DFT results

| Crystal | Symmetry | System | Theory | Result | experiment |
|---|---|---|---|---|---|
| W<sub>2</sub>CoAl<sub>3</sub> | No. 166 | +3% biaxial (0001) strain at constant perpendicular cell length | DFT (r2SCAN) | mean NN distance 2.491 angstrom; shortest bond length from W to its first coordination sphere 2.671 angstrom; longest W bond length in the first coordination shell 3.162 angstrom | - |
| dibismuth tritelluride | No. 109 | - | DFT (PBEsol) | heat of formation 0.04 eV atom⁻¹ | Bi2Te3 (R-3m): formation enthalpy -77.4 kJ/mol (298 K) |
| BaPt<sub>3</sub>B | No. 99 | - | DFT (PBEsol) | heat of formation -0.47 eV atom⁻¹ | - |
| rock-salt GaN | Fm-3m | +1.5% biaxial strain in the (110) plane, other dimensions held | DFT (PBEsol) | ΔE vs. the undeformed cell 7.438 meV atom⁻¹; mean biaxial stress (tension positive) 8.162 GPa | - |